DFT results

compound & space group & system & theory & result \\
\hline
Ta$_{2}$WFe & Fm-3m & - & r²SCAN & calculated band gap with SOC 0.00 eV \\
Mn3Cr4CmO12 & Im-3 & - & r2SCAN+U & calculated smallest valence-to-conduction band separation at the same k-point 1.55 eV; calculated band gap with SOC 1.55 eV \\
PbSeO$_{3}$ & P2$_{1}$/m & - & r²SCAN & elastic modulus c$_{46}$ 11.1 GPa \\
Mg$_{3}$AuZn$_{8}$ & R3m & - & r²SCAN & Im ε$_{inter}$ at ħω = 0.5 eV 101; Im ε$_{inter}$ at ħω = 0.75 eV 63; Im ε$_{inter}$ at ħω = 1 eV 73; Im ε$_{inter}$ at ħω = 1.25 eV 50; Im ε$_{inter}$ at ħω = 1.5 eV 53; Im ε$_{inter}$ at ħω = 2 eV 39 \\
Y2PtAl3 & P63/mmc & - & r²SCAN & real part of the dielectric constant at a wavelength of 633 nm 7.7; ε″(633 nm) 20 \\
LiNbTe3O12 & P2 & - & r²SCAN & electron m* (∥ b) 0.53 m_0; m$_{e}$* at 5° from the ab-plane normal 0.56 m_0; effective mass m$_{n}$* for electrons 5° away from the a axis 0.81 m_0 \\
huntite-type B4Fe3O12Sm & - & - & r2SCAN+U & largest sphere-integrated spin magnetic moment (4f moments omitted) 4.04 μB \\
C12H14AgF6N6P & C2/c & - & r2SCAN+rVV10 & formation energy from the elements -0.53 eV/atom \\
Cr$_{2}$NbV$_{3}$(PO$_{4}$)$_{6}$ & P1 & - & r2SCAN+U & formation energy from the elements -2.52 eV/atom \\
3R-Nb$_{2}$CS$_{2}$ & - & - & r2SCAN+rVV10 & mean Bader effective charge Q$_{B}$ of Nb 1.80 e; mean Bader effective charge Q$_{B}$ of C -1.89 e; mean Bader effective charge Q$_{B}$ of S -0.85 e \\
La2ZrN2S2 & I4/mmm & - & r²SCAN & m$_{e}$* in the ab plane 0.23 m_0 \\
K$_{2}$Ce$_{2}$SnSe$_{6}$ & C2/m & - & r2SCAN+rVV10 & normalized first moment of the occupied Sn 5s projected density of states about the VBM -5.06 eV; electron occupation of the 5p subshell per tin atom 1.7; electron occupation of the 4p subshell per selenium atom 4.6; normalized first moment of the occupied Se 4p projected density of states about the VBM -1.96 eV \\
Y$_{2}$Rh$_{4}$ZnGa$_{3}$ & P-4m2 & - & r²SCAN & (ρλ)_max (worst transport axis) 25.9 ×10⁻¹⁶ Ω m² \\
EuPd$_{2}$Sn$_{2}$ & P4/nmm & Sn-119 Moessbauer spectrometry & r²SCAN & mean IS (vs. CaSnO$_{3}$ or SnO$_{2}$) 1.79 mm/s \\
CsReH$_{2}$Br$_{8}$ & C2/m & - & r2SCAN+rVV10 & electron occupation of the 4p subshell per bromine atom 5.3; centre of gravity of the occupied Br 4p states with respect to the Fermi energy -2.34 eV \\
Sr$_{3}$Ag$_{2}$Zn$_{4}$ & C2/m & - & r²SCAN & electron occupation of the 4d subshell per silver atom 9.9; centre of gravity of the occupied Ag 4d states with respect to the Fermi energy -5.09 eV; electron occupation of the 3d subshell per zinc atom 10; centre of gravity of the occupied Zn 3d states with respect to the Fermi energy -7.43 eV \\